{"compound": "Fe2O(CO3)2", "space_group": "C2/c", "method": "r2SCAN+U+rVV10", "net magnetization [μB/atom]": 0.00}
{"compound": "Sc₂CrAlC", "space_group": "P4/mmm", "method": "r2SCAN meta-GGA", "net magnetization [μB/atom]": 0.00}
{"compound": "V4CTe5", "space_group": "C2/m", "method": "r2SCAN+rVV10", "net magnetization [μB/atom]": 0.00}
{"compound": "CoAuSb₂", "space_group": "P3̄m1", "method": "r2SCAN meta-GGA", "net magnetization [μB/atom]": 0.15}
{"compound": "Na₅Os₃O₁₂", "space_group": "P31m", "method": "r2SCAN meta-GGA", "net magnetization [μB/atom]": 0.05}
{"compound": "Sr2Pb2EuCu3O8", "space_group": "P4/mmm", "method": "r2SCAN+U", "net magnetization [μB/atom]": 0.00}
{"compound": "CsKTcI6", "space_group": "P312", "method": "r2SCAN+rVV10", "net magnetization [μB/atom]": 0.00}
{"compound": "K₃Na₂PuO₆", "space_group": "C2/m", "method": "r2SCAN meta-GGA", "net magnetization [μB/atom]": 0.08}
{"compound": "LiTl₂MoF₆", "space_group": "Fm3̄m", "method": "r2SCAN+U", "net magnetization [μB/atom]": 0.30}
{"compound": "RbTl₂VBr₈", "space_group": "P2/m", "method": "r2SCAN+rVV10", "net magnetization [μB/atom]": 0.00}
{"compound": "CrPd₆Ga", "space_group": "P4/mmm", "method": "r2SCAN meta-GGA", "net magnetization [μB/atom]": 0.00}
{"compound": "ScTi₂Co₂", "space_group": "I4/mmm", "method": "r2SCAN meta-GGA", "net magnetization [μB/atom]": 0.00}
{"compound": "V₄Fe₃Ru", "space_group": "P4/mmm", "method": "r2SCAN meta-GGA", "net magnetization [μB/atom]": 0.41}
{"compound": "Rb₅Pu₃O₁₂", "space_group": "P6̄2m", "method": "r2SCAN meta-GGA", "net magnetization [μB/atom]": 0.25}
{"compound": "Ca₃EuMn₂O₈", "space_group": "P4mm", "method": "r2SCAN+U", "net magnetization [μB/atom]": 0.02}
{"compound": "Ce₃Au₃Bi₄", "space_group": "I4̄3d", "method": "r2SCAN+rVV10", "net magnetization [μB/atom]": 0.00}
{"compound": "AgFeSi2O6", "space_group": "C2/c", "method": "r2SCAN+U", "net magnetization [μB/atom]": 0.00}
{"compound": "Cu₂NiF₅", "space_group": "Cmcm", "method": "r2SCAN+U", "net magnetization [μB/atom]": 0.00}
{"compound": "V₂Mn₃Ge₂", "space_group": "R3m", "method": "r2SCAN meta-GGA", "net magnetization [μB/atom]": 0.84}
{"compound": "TlCeS₂", "space_group": "R3̄m", "method": "r2SCAN+rVV10", "net magnetization [μB/atom]": 0.25}
{"compound": "Mg2FeIrO6", "space_group": "R3", "method": "r2SCAN+U", "net magnetization [μB/atom]": 0.30}
{"compound": "La₅Pd₂Bi", "space_group": "I4/mcm", "method": "r2SCAN meta-GGA", "net magnetization [μB/atom]": 0.12}
{"compound": "MnRh₂O₆", "space_group": "P4₂/mnm", "method": "r2SCAN+U", "net magnetization [μB/atom]": 0.12}
{"compound": "Tl₂Ni(SO₄)₂·6H₂O", "space_group": "P2₁/c", "method": "r2SCAN+U", "net magnetization [μB/atom]": 0.06}
{"compound": "Sr3Ir2O7", "space_group": "I4/mmm", "method": "r2SCAN meta-GGA", "net magnetization [μB/atom]": 0.00}
{"compound": "LaScP", "space_group": "P4/nmm", "method": "r2SCAN meta-GGA", "net magnetization [μB/atom]": 0.32}
{"compound": "TaFe₂Pd", "space_group": "P4/mmm", "method": "r2SCAN meta-GGA", "net magnetization [μB/atom]": 0.72}
{"compound": "NiPt3", "space_group": "Cmmm", "method": "r2SCAN meta-GGA", "net magnetization [μB/atom]": 0.41}
{"compound": "Ca₂UF₈", "space_group": "I4/mmm", "method": "r2SCAN+U", "net magnetization [μB/atom]": 0.18}
{"compound": "Am2MoN4", "space_group": "Fddd", "method": "r2SCAN meta-GGA", "net magnetization [μB/atom]": 1.71}
{"compound": "Li6Pu2O7", "space_group": "P-1", "method": "r2SCAN+U", "net magnetization [μB/atom]": 0.00}
{"compound": "K3Cr(CO3)(PO4)", "space_group": "P21/m", "method": "r2SCAN+U", "net magnetization [μB/atom]": 0.31}